| crystal | space group | case | functional | remark | substitution energy E_sub [eV] |
|---|---|---|---|---|---|
| GaAl4As3Sb2 | Cm, #8 | Pb(Al) defect (next to 3 As and 1 Sb), 1 in 12 | PBE+D3(BJ) | doubtful: it includes the strain energy of another functional's geometry | 1.56 |
| coesite (SiO2) | C2/c | B substituting for Si (site 2 of 2), 1 in 8 | GGA-PBEsol | - | 4.17 |
| MgSnO2 | Pm, #6 | In(Mg) defect (site 2 of 3), 1 in 6 | r²SCAN+rVV10 | doubtful: it includes the strain energy of another functional's geometry | 3.50 |
| RbCu4S3 | P4/mmm, #123 | Se(S) defect (8-fold site), 1 in 12 | r²SCAN | doubtful: it includes the strain energy of another functional's geometry | 0.18 |
| Hf4CN3 | R-3m, #166 | O(N) defect (site 1 of 2), 1 in 12 | GGA-PBEsol | - | -1.12 |
| K2NbSbO6 | Fm-3m, #225 | Hf(Nb) defect, 1 in 4 | PET-OMAD-S (machine-learned potential) | - | -1.00 |
| rh-indium(III) oxide | - | Si(In) defect, 1 in 12 | GGA-PBE | - | -1.24 |
| hcp indium | - | vanadium on a lattice site, 1 in 36 | PET-OMat-S (machine-learned potential) | - | 1.60 |
| BiSb3S2Te4 | Cm, #8 | N(S) defect (next to 3 Bi), 1 in 6 | SevenNet-0+D3(BJ) (machine-learned potential) | - | 2.56 |
| InGaPAs | Pmm2, #25 | Sn(In) defect, under -1% of biaxial strain in the (001) plane ({001} on the underlying tetragonal axes), 1 in 8 | GGA-PBEsol | doubtful: it includes the strain energy of another functional's geometry | 0.99 |
| Mg2SnGeO6 | R3, #146 | In(Sn) defect, 1 in 4 | GGA-PBE | - | 2.12 |
| CdGeO3 | R-3c | Si substituting for Ge, 1 in 8 | r²SCAN | - | -2.60 |